Computed values

We ran hybrid DFT (HSE06) on SrCuZnGe2 (I-4m2, no. 119) and found that its ΔHf is -0.4 eV/atom. When Mn4FeRu3Ni4Sn4 (P-43m, no. 215) is calculated with AM05 (remark: doubtful: it includes the strain energy of another functional's geometry), the ΔHf is -0.1 eV/atom. When Li2Ti3NbO8 (P4332, no. 212) is calculated with DFT (r2SCAN), the ΔHf is -2.9 eV/atom. When Ni3Sn2Sb (Cmcm, no. 63) is calculated with BEEF-vdW, the ΔHf is -0.2 eV/atom. When P9Se4S2 (P-1, no. 2) is calculated with DFT (r2SCAN), the ΔHf is 0.0 eV/atom. When Sb4SSe3Te2 (R3m, no. 160) is calculated with vdW-DF-cx (remark: doubtful: it includes the strain energy of another functional's geometry), the ΔHf is -0.2 eV/atom. We ran RPA@PBEsol on MnGaB (Cmmm, no. 65) (remark: doubtful: it includes the strain energy of another functional's geometry) and found that its ΔHf is -0.3 eV/atom. We ran DFT (r2SCAN) on Fe2CoPt3 (P2/m, no. 10) and found that its ΔHf is -0.3 eV/atom. When Pb3SnSe4 (C2/m, no. 12) is calculated with DFT (r2SCAN), the ΔHf is -0.6 eV/atom. We ran DFT-PBEsol on Ni3Co4 (I4/mmm, no. 139) and found that its ΔHf is 0.1 eV/atom. We ran DFT-PBEsol on PtNi3Ge2 (P-6m2, no. 187) and found that its ΔHf is -0.3 eV/atom. When SrLi6F8 (R-3, no. 148) is calculated with DFT (r2SCAN), the ΔHf is -3.3 eV/atom. We ran hybrid DFT (HSE06) on TaFeCo4 (F-43m) (remark: doubtful: it includes the strain energy of another functional's geometry) and found that its ΔHf is 0.0 eV/atom. When In4GaAlAs6 (Cm, no. 8) is calculated with PET-MAD-S 1.6+D3(BJ) (machine-learned potential), the ΔHf is -0.4 eV/atom. When 1T-PdSe2 is calculated with optB88-vdW (remark: doubtful: it includes the strain energy of another functional's geometry), the ΔHf is -0.3 eV/atom. When Ti2SiGe3 (C2, no. 5) is calculated with AM05 (remark: doubtful: it includes the strain energy of another functional's geometry), the ΔHf is -0.6 eV/atom. We ran DFT (r2SCAN) on Pd6BiTe2 (I4mm, no. 107) and found that its ΔHf is -0.3 eV/atom. When Au2ZnSiS4 (I-4, no. 82) is calculated with DFT-PBEsol, the ΔHf is -0.4 eV/atom. We ran hybrid DFT (HSE06) on Na9AsTe3 (Pm-3m, no. 221) (remark: doubtful: it includes the strain energy of another functional's geometry) and found that its ΔHf is -0.9 eV/atom. When Ag4TeSeS6 (P1) is calculated with WC (remark: doubtful: it includes the strain energy of another functional's geometry), the ΔHf is 0.0 eV/atom. When VAu3 (I4/mmm) is calculated with mBEEF (remark: not the ground state; doubtful: it includes the strain energy of another functional's geometry), the ΔHf is -0.2 eV/atom. When Pb3Zn3S2Se4 (P-3m1, no. 164) is calculated with revTPSS (remark: doubtful: it includes the strain energy of another functional's geometry), the ΔHf is -0.5 eV/atom. We ran optB88-vdW on NiAl (R-3m, no. 166) (remark: doubtful: it includes the strain energy of another functional's geometry) and found that its ΔHf is -0.4 eV/atom. In experiments on NiAl (B2, Pm-3m), the formation enthalpy is -120 kJ/mol. We ran MACE-MPA-0 (machine-learned potential) on Mg5Pd4Ni (P4/mmm, no. 123) (remark: doubtful: it relaxed to a cell whose proportions differ from the given one's by over 8%) and found that its ΔHf is -0.6 eV/atom. We ran PET-MAD-S 1.6 (machine-learned potential) on Ca3In4Al2 (C2/m, no. 12) and found that its ΔHf is -0.4 eV/atom. When BeZn5Se2Te4 (P3m1) is calculated with hybrid DFT (HSE06), the ΔHf is -0.6 eV/atom. When SbTeSe4 (C2/c) is calculated with PET-MAD-S 1.6 (machine-learned potential) (remark: doubtful: it includes the strain energy of another functional's geometry), the ΔHf is -0.1 eV/atom. When PbSrPBr (R3m) is calculated with RPA@r²SCAN, the ΔHf is -1.3 eV/atom. When Pb2TiTaO6 (P4/mmm) is calculated with DFT-PBEsol, the ΔHf is -2.3 eV/atom. We ran rev-vdW-DF2 on YCu2As2Te2O4 (I4/mmm, no. 139) and found that its ΔHf is -1.3 eV/atom. We ran optB88-vdW on CoRuNi2Cu8 (I4/mmm, no. 139) (remark: doubtful: it includes the strain energy of another functional's geometry) and found that its ΔHf is 0.1 eV/atom. When LaCrRh6 (P4/mmm, no. 123) is calculated with DFT-PBEsol, the ΔHf is -0.2 eV/atom.